DFT results

orthorhombic Al3Sb3Ti10 (space group Fmm2) by r2SCAN meta-GGA -> G-modulus 71 GPa, modulus of elasticity in tension 179 GPa
Sc4Te5Se (space group C2/m) by r2SCAN meta-GGA -> G-modulus 24 GPa, modulus of elasticity in tension 60 GPa
half-Heusler MgNiSb (space group F-43m) by r2SCAN meta-GGA -> G-modulus 51 GPa, modulus of elasticity in tension 128 GPa
Na2VO3 (space group Pnma) by r²SCAN+U -> G-modulus 38 GPa, modulus of elasticity in tension 98 GPa
MgRuO4 (space group P2/c) by r2SCAN meta-GGA -> G-modulus 67 GPa, modulus of elasticity in tension 174 GPa
tetragonal H10K4Mg3 (space group I4/mmm) by r²SCAN+rVV10 -> G-modulus 26 GPa, modulus of elasticity in tension 60 GPa
orthorhombic Co2O4Si (space group Imma) by r²SCAN+U -> G-modulus 83 GPa, modulus of elasticity in tension 218 GPa; vs observed: Co2O4Si (olivine, Pnma): shear modulus 62 GPa (single crystal, 298 K, isotropic average)
Cs2Te (space group Fm-3m) by r²SCAN+rVV10 -> G-modulus 4 GPa, modulus of elasticity in tension 10 GPa
HfTa3Si2 (space group Fmm2) by r2SCAN meta-GGA -> G-modulus 130 GPa, modulus of elasticity in tension 322 GPa
CsCl-type AlOs by r2SCAN meta-GGA -> G-modulus 134 GPa, modulus of elasticity in tension 343 GPa
monoclinic ISb (space group C2/m) by r²SCAN+rVV10 -> G-modulus 8 GPa, modulus of elasticity in tension 20 GPa
hexagonal Sb3Sn3Ti10 (space group P-62m) by r2SCAN meta-GGA -> G-modulus 43 GPa, modulus of elasticity in tension 114 GPa
orthorhombic GaInS2Te (space group Cmc2_1) by r²SCAN+rVV10 -> G-modulus 19 GPa, modulus of elasticity in tension 49 GPa
orthorhombic O10P2SrV2 (space group Fdd2) by r²SCAN+U -> G-modulus 67 GPa, modulus of elasticity in tension 168 GPa
La2ZnGa3 (space group Fmmm) by r2SCAN meta-GGA -> G-modulus 47.8 GPa, modulus of elasticity in tension 117 GPa
orthorhombic DyNiZn (space group Pnma) by r2SCAN meta-GGA -> G-modulus 31 GPa, modulus of elasticity in tension 84 GPa